At the r²SCAN level, a neutral Se interstitial in Cu2ZnAlSe4 (space group I-42m) (32-atom cell) shows an electronic density of states near the Fermi level (within about 0.4 eV) of 0.469 states/eV per atom. According to r²SCAN, a neutral Pd-on-Y antisite (site 1 of 2) in Y3RhPd2InSn2 (space group Cm) (27-atom cell) has an electronic density of states near the Fermi level (within about 0.4 eV) of 0.520 states/eV per atom. According to r2SCAN+SOC, a neutral C vacancy (site 2 of 2) in Ta5Nb3C2N2 (space group P3m1) (48-atom cell) has an electronic density of states near the Fermi level (within about 0.4 eV) of 0.409 states/eV per atom. According to GGA-PBEsol, Pb substituting for In in La3RhIn3Si2 (space group P31m) (1 in 9) has an electronic density of states near the Fermi level (within about 0.4 eV) of 0.473 states/eV per atom. According to HSE06, the neutral rhodium self-interstitial in Ga$_{5}$RhZr$_{3}$ (space group P31m) (27-atom cell) has an electronic density of states near the Fermi level (within about 0.4 eV) of 0.294 states/eV per atom. According to LDA, a neutral niobium vacancy (site 1 of 2) in AlC$_{2}$Nb$_{4}$Zn (space group P$\bar{6}$m2) (32-atom cell) has an electronic density of states near the Fermi level (within about 0.4 eV) of 0.445 states/eV per atom. According to GFN1-xTB (tight binding), a neutral selenium vacancy in Mo$_{3}$S$_{7}$SeTa (space group P3m1) (48-atom cell) (remark: doubtful: it relaxed to a cell whose proportions differ from the given one's by over 8%) has an electronic density of states near the Fermi level (within about 0.4 eV) of 0.234 states/eV per atom. According to HSE06+D3(BJ), a chlorine-for-sulfur substitution (next to 2 Ta and 1 V) in MoS$_{8}$Ta$_{2}$V (space group Pmm2) (6.25% Cl) has an electronic density of states near the Fermi level (within about 0.4 eV) of 0.118 states/eV per atom, an electron spin polarization in an energy window around E$_{F}$ of -14.36 %, a net spin magnetization integrated over the cell of 3 μ_B and a largest single-site spin moment (m$_{max}$) of 1.427 μ_B. At the HSE12s level, an indium-for-germanium substitution (next to 1 Ge, 3 Rh and 5 Y) in Ge$_{3}$RhY$_{3}$ (space group P$\bar{1}$) (1 in 12) shows an electronic density of states near the Fermi level (within about 0.4 eV) of 0.496 states/eV per atom. At the LDA level, a bromine-for-selenium substitution in ScSe (space group P$\bar{6}$m2) (1 in 18) shows an electronic density of states near the Fermi level (within about 0.4 eV) of 1.014 states/eV per atom. According to HSE06, a tin-for-bismuth substitution in Bi$_{2}$Pd$_{3}$S$_{2}$ (space group I2$_{1}$3) (1 in 8) has an electronic density of states near the Fermi level (within about 0.4 eV) of 0.220 states/eV per atom. According to HSEsol, LaPt$_{2}$Zn$_{2}$ (space group P4/mmm) has an electronic density of states near the Fermi level (within about 0.4 eV) of 0.383 states/eV per atom. At the r2SCAN+rVV10 level, BaYCuNiO5 (space group P4mm) shows an electronic density of states near the Fermi level (within about 0.4 eV) of 0.357 states/eV per atom. At the HSE06 level, Ge$_{3}$Hf$_{5}$ (space group P6$_{3}$/mcm) shows an electronic density of states near the Fermi level (within about 0.4 eV) of 0.368 states/eV per atom. At the r2SCAN+SOC level, a neutral lanthanum vacancy (14-fold site) in Ga$_{4}$La$_{3}$Y (space group P4/mmm) (32-atom cell) shows an electronic density of states near the Fermi level (within about 0.4 eV) of 0.663 states/eV per atom. At the GGA-PBEsol level, AsAu$_{3}$Ba$_{2}$Sn$_{4}$ (space group P$\bar{4}$m2) shows an electronic density of states near the Fermi level (within about 0.4 eV) of 0.387 states/eV per atom.